DFT results

the strontium aluminum hafnium oxide SrAl2HfO6 in R32 was studied in RPBE (remark: doubtful), where its hole mass (harmonic mean over directions) equals 2.027 m_e. Within DFT-PBE, the calcium aluminum niobium oxide Ca2AlNbO6 in P4/mmm is found to have a volume of 11.8 Å³/atom. Within HSE06+D3(BJ), BaCaTi2O6 in P4/mmm (on the lattice of BaCaZr2O6) is found to have a computed band gap of 2.78 eV. Ti4Al2CN in P-3m1 was studied in DFT-PBE, where its volume equals 13.6 Å³/atom. Within DFT (r2SCAN), the titanium tin oxide Ti2Sn3O10 in P-421m is found to have a volume of 11.4 Å³/atom. Within WC, the lanthanum scandium aluminum oxide La2ScAlO6 in P4/mmm (under an applied pressure of 7.5 GPa) is found to have a computed band gap of 2.84 eV. the hafnium zirconium oxide Hf3ZrO8 in P-1 was studied in hybrid DFT (HSE06) (remark: doubtful: it includes the strain energy of another functional's geometry), where its energy relative to the Pmm2 order equals -0.124 meV/atom. Within rev-vdW-DF2, a sheet of WSeTe (remark: doubtful) is found to have an ionization potential of 5.41 eV. Within DFT-PBEsol, the sodium lithium antimonide NaLi5Sb2 in P3m1 is found to have a computed band gap of 0.60 eV. Within rSCAN, the Ni-In-Sn compound Ni2InSn in Fm-3m is found to have a formation energy of -0.05 eV/atom. the strontium titanium bismuth oxide Sr2TiBiO6 in P4/mmm was studied in MACE-MPA-0 (machine-learned potential) (remark: without LO-TO splitting), where its highest zone-center phonon equals 702 cm-1. Al4PAs3 in R3m was studied in GFN1-xTB (tight binding), where its shear modulus (Hill average) equals 30.15 GPa, its Young's modulus (Hill average) equals 78.79 GPa, its elastic constant C11 equals 115.9 GPa, its elastic constant C12 equals 47.81 GPa, its elastic constant C13 equals 39.82 GPa and its elastic constant C33 equals 123.7 GPa. Within DFT-PBE, the iridium platinum silicide IrPtSi2 in P21/m (+2% biaxial strain in (010), no Poisson relaxation) is found to have a density of states within about 0.2 eV of the Fermi level of 0.159 states/eV per atom, an energy relative to the unstrained cell of 16.81 meV/atom and a mean in-plane stress, positive in tension of 8.631 GPa. Sc3InO6 in Pc was studied in SevenNet-0+D3(BJ) (machine-learned potential), where its shear modulus (Hill average) equals 75.46 GPa, its Young's modulus (Hill average) equals 197.5 GPa, its Poisson's ratio (Hill average) equals 0.309, its longitudinal speed of sound in a polycrystal equals 7.433 km/s, its transverse speed of sound in a polycrystal equals 3.910 km/s and its elastic Debye temperature equals 574.5 K. TiPtS2Se2 in P2/m (on the lattice of SnPtS2Se2) was studied in PBE+D3(BJ), where its mean distance to the nearest neighbour equals 2.485 Å and its mean distance from the Ti site to its 6 nearest neighbours equals 2.532 Å. ZrSiC2 in P63mc was studied in PET-MAD-S 1.6+D3(BJ) (machine-learned potential) (remark: without LO-TO splitting), where its highest zone-center phonon equals 874 cm-1.